Relaxed structures from a DFT study of an O vacancy near the interface of SiO2 on the polar faces of 4H-SiC

They can include metastable forms and reference structures, such as a clean host or a free molecule. Learned potentials proposed many of the starting structures, and made any amorphous part.

A reaction's end (C91H11NO62Si120), relaxed in HSE06:
285
Lattice="11.0972 0 0 -0.4268 11.089 0 -0.8096 0.6209 25.9901" pbc="T T T"
C 4.03 4.642 0.518
C 3.143 7.636 0.645
C 7.933 1.056 0.746
C 4.891 1.65 0.684
C 0.943 5.307 0.737
C 6.127 6.869 0.718
C 8.236 9.04 0.715
C 10.825 0.122 0.791
C 1.857 2.39 0.786
C 9.986 3.058 0.805
C 7.005 3.897 0.793
C 9.156 6.073 0.821
C 0.156 8.296 0.821
C 5.28 9.829 0.792
C 2.287 10.565 0.784
Si 2.726 5.861 1.184
Si 3.594 2.911 1.263
Si 5.709 5.136 1.306
Si 4.852 8.096 1.345
Si 7.007 10.335 1.287
Si 1.432 0.669 1.404
Si 6.567 2.184 1.366
Si 0.579 3.587 1.402
Si 8.71 4.325 1.406
Si -0.252 6.59 1.449
Si 7.826 7.329 1.359
Si 1.868 8.824 1.363
Si 9.952 9.505 1.388
Si 4.005 11.05 1.38
Si 9.606 1.373 1.514
C 2.733 5.847 3.134
C 6.575 2.155 3.249
C 3.6 2.905 3.182
C 5.71 5.115 3.205
C 7.859 7.322 3.241
C 4.861 8.078 3.226
C 1.887 8.808 3.246
C 7.016 10.318 3.202
C 1.451 0.672 3.278
C 9.584 1.392 3.346
C 0.6 3.613 3.277
C 8.717 4.36 3.275
C -0.238 6.574 3.3
C 9.981 9.524 3.269
C 4.017 11.039 3.255
Si 2.323 4.131 3.833
Si 4.432 6.345 3.829
Si 6.577 8.575 3.841
Si 6.155 0.432 3.87
Si 3.168 1.182 3.868
Si 0.194 1.899 3.932
Si 8.281 2.636 3.9
Si 5.293 3.391 3.853
Si 10.428 4.847 3.901
Si 7.421 5.598 3.86
Si 1.482 7.074 3.859
Si 9.566 7.807 3.894
Si 3.591 9.31 3.874
Si 0.601 10.028 3.889
Si 8.71 10.754 3.907
C 5.305 3.38 5.749
C 2.335 4.126 5.739
C 7.435 5.595 5.749
C 4.447 6.343 5.73
C 6.585 8.566 5.737
C 6.163 0.417 5.758
C 3.176 1.173 5.766
C 0.193 1.898 5.803
C 8.289 2.631 5.777
C 10.436 4.849 5.776
C 1.488 7.072 5.751
C 9.579 7.807 5.773
C 3.601 9.304 5.764
C 0.614 10.03 5.78
C 8.718 10.755 5.784
Si 1.475 0.668 6.407
Si 9.573 1.395 6.39
Si 6.579 2.136 6.38
Si 3.606 2.892 6.39
Si 0.634 3.628 6.385
Si 8.722 4.36 6.376
Si 5.723 5.109 6.36
Si 2.757 5.842 6.384
Si -0.22 6.577 6.372
Si 7.861 7.327 6.361
Si 4.88 8.066 6.369
Si 1.902 8.798 6.39
Si 10.005 9.531 6.401
Si 7.01 10.277 6.396
Si 4.031 11.027 6.392
C 5.729 5.106 8.239
C -0.206 6.578 8.245
C 7.869 7.33 8.232
C 1.482 0.669 8.294
C 9.58 1.388 8.26
C 6.584 2.123 8.26
C 3.615 2.883 8.286
C 0.649 3.625 8.261
C 8.736 4.354 8.252
C 2.763 5.837 8.278
C 4.892 8.061 8.26
C 1.91 8.795 8.277
C 10.014 9.533 8.282
C 7.019 10.278 8.284
C 4.038 11.021 8.285
Si 6.998 3.854 8.834
Si 9.17 6.112 8.822
Si 7.879 0.915 8.915
Si 4.886 1.651 8.939
Si 1.914 2.398 8.928
Si 10.046 3.102 8.852
Si 4.038 4.604 8.916
Si 1.058 5.342 8.912
Si 6.174 6.824 8.875
Si 3.194 7.561 8.905
Si 0.202 8.297 8.897
Si 8.301 9.043 8.899
Si 5.314 9.784 8.913
Si 2.337 10.522 8.912
Si -0.66 11.263 8.909
C 10.068 3.085 10.711
C 7 3.84 10.682
C 9.181 6.113 10.669
C 7.891 0.918 10.822
C 1.92 2.403 10.835
C 4.051 4.6 10.822
C 1.066 5.334 10.821
C 6.189 6.815 10.76
C 3.21 7.559 10.801
C 0.206 8.287 10.783
C 8.307 9.039 10.791
C 5.323 9.781 10.811
C 2.342 10.521 10.797
C -0.656 11.267 10.8
C 4.892 1.65 10.864
Si 8.748 4.347 11.09
Si 1.485 0.667 11.409
Si 6.62 2.159 11.448
Si 5.788 5.083 11.377
Si 2.781 5.838 11.444
Si -0.24 6.554 11.397
Si 7.9 7.289 11.376
Si 4.93 8.044 11.419
Si 1.913 8.79 11.396
Si 10.026 9.533 11.389
Si 7.033 10.275 11.432
Si 9.601 1.418 11.454
Si 3.612 2.894 11.508
Si 0.618 3.613 11.465
Si 4.039 10.999 11.467
C 8.764 4.328 12.813
C 1.494 0.662 13.267
C 5.84 5.067 13.255
C 2.81 5.854 13.344
C -0.256 6.522 13.3
C 7.928 7.255 13.269
C 4.97 8.03 13.324
C 1.911 8.785 13.262
C 10.037 9.542 13.257
C 7.04 10.274 13.32
C 9.601 1.441 13.43
C 6.64 2.171 13.378
C 0.584 3.613 13.428
C 4.048 10.979 13.387
C 3.595 2.909 13.481
Si 10.214 4.782 13.848
Si 7.658 5.425 13.782
Si 9.619 7.8 13.841
Si 8.375 2.872 13.871
Si 4.584 6.292 13.891
Si 1.456 7.069 13.886
Si 6.691 8.514 13.929
Si 3.623 9.193 13.925
Si 0.646 10.021 13.862
Si 8.75 10.761 13.925
Si 6.195 0.426 13.969
Si 3.173 1.125 13.981
Si 0.242 1.851 14.005
Si 5.367 3.405 13.956
Si 2.265 4.204 14.052
C 8.734 4.399 15.13
H 1.319 7.164 15.337
O 4.823 6.158 15.524
O 9.551 7.925 15.473
O 3.549 8.809 15.5
O 0.699 10.14 15.509
O 6.099 0.46 15.589
O 2.941 0.975 15.611
O 5.533 3.627 15.584
O 7.003 8.547 15.562
O 8.752 10.491 15.554
O 0.424 1.593 15.664
O 2.006 4.565 15.66
Si 8.49 8.981 16.115
Si 1.515 0.467 16.228
H 8.713 4.438 16.215
Si 5.211 4.915 16.505
Si 3.421 8.225 16.99
H 10.366 1.75 17.131
Si 2.436 5.222 17.09
O 2.546 6.85 17.125
Si 6.214 0.779 17.158
O 7.437 1.812 17.374
O 3.893 4.6 17.386
O 4.868 1.509 17.709
O 6.287 5.249 17.655
O 4.86 8.035 17.685
O 8.753 8.927 17.682
O 2.824 9.469 17.801
O 1.107 11.327 17.832
O 6.063 10.445 17.896
O 9.995 1.575 18.003
O 1.517 4.712 18.321
H 0.042 8.565 18.307
Si 8.588 2.194 18.442
O 8.71 3.821 18.568
Si 5.629 9.077 18.655
O 8.966 6.554 18.84
Si 1.704 10.102 18.763
Si 8.431 8.079 19.02
Si 4.489 2.234 19.112
N 0.557 8.903 19.106
O 2.935 2.67 19.228
Si 5.845 5.028 19.241
O 6.842 8.18 19.212
O 5.439 3.48 19.437
Si 8.66 5.118 19.546
Si 1.854 3.793 19.632
H 4.791 5.939 19.677
H 0.889 8.118 19.651
O 8.156 1.49 19.835
O 4.766 9.514 19.935
O 7.167 5.248 20.147
O 4.827 1.131 20.227
O 0.488 3.107 20.161
O 2.417 10.551 20.172
O 9.108 8.793 20.269
H -0.305 10.89 20.376
Si 3.981 10.727 20.64
O 9.719 4.887 20.732
O 2.404 4.73 20.866
Si 9.935 9.932 21.058
Si -0.54 3.631 21.312
Si 8.517 1.256 21.39
O 8.789 10.921 21.686
O 9.548 2.464 21.755
O 1.009 6.761 21.776
O 7.128 1.245 22.239
Si 1.625 5.303 22.177
O -0.318 9.091 22.176
O 4.485 10.688 22.181
O 0.407 4.251 22.494
Si 0.144 7.689 22.798
Si 5.53 11.572 23.068
O 9.943 6.806 23.239
O 2.516 5.538 23.506
O 5.086 1.491 23.937
O 8.814 4.463 24.128
O 1.118 7.943 24.072
O 4.073 3.707 24.243
O 6.18 10.664 24.22
O 9.715 2.026 24.347
O 5.045 6.003 24.332
O 3.907 8.202 24.294
O 6.644 8.252 24.314
O 2.525 1.632 24.427
O 2.36 10.146 24.363
O 8.704 10.356 24.412
O -0.038 11.243 24.363
Si 9.567 5.88 24.499
Si 3.647 5.188 24.618
Si 3.987 2.226 24.807
Si 5.286 7.524 24.844
Si 2.415 8.588 24.789
Si 7.282 9.684 24.844
Si 1.456 11.334 24.936
Si 9.602 11.629 24.924
Si 8.764 3.126 25.073
O -0.121 5.673 25.316
O 7.406 2.159 25.36
O 8.525 6.76 25.38
H 0.972 3.018 25.682
H 6.227 4.503 25.689
H -0.669 8.872 25.718
H 4.444 10.468 25.689
